Crystal, System, Functional, Remark, "Segregation energy at the most stable site, relative to a substitutional site in bulk Ru (negative = favorable segregation) [eV]"
S at the (10-13)[1-210] symmetric tilt grain boundary in hcp Ru, one solute atom per 0.67 nm², r²SCAN, this method missed its lab check, -1.39